{"formula": "monoclinic (P21/c) ZrO2 with Y on 6.25% of the cation sites and Mo on 3.12% of the cation sites", "case": "stress-free, one quasi-random Zr29Y2MoO64 cell", "xc": "r²SCAN+rVV10", "Q_Bader(Y), mean [e]": 2.24, "Q_Bader(Zr), mean [e]": 2.68, "Q_Bader(Mo), mean [e]": 2.85, "Q_Bader(O), mean [e]": -1.33}
{"formula": "yttrium- and tantalum-codoped HfO2, space group Pbcn (No. 60), cation-site fractions 6.25% Y and 6.25% Ta", "case": "lattice-matched to the polar phase's (001) plane under -2% biaxial strain, own minimum-energy orientation, cation disorder from a single Hf28Y2Ta2O64 SQS", "xc": "r²SCAN+rVV10", "Q_Bader(Y), mean [e]": 2.26, "Q_Bader(Hf), mean [e]": 2.73, "Q_Bader(Ta), mean [e]": 3.05, "Q_Bader(O), mean [e]": -1.36}
{"formula": "P42/nmc-phase HfO2 whose cation sites are 6.25% Y and whose anion sites are 3.12% H", "case": "zero pressure, one Hf30Y2O62H2 SQS", "xc": "r²SCAN+rVV10", "Q_Bader(Y), mean [e]": 2.25, "Q_Bader(Hf), mean [e]": 2.73, "Q_Bader(O), mean [e]": -1.37, "Q_Bader(H), mean [e]": -0.63}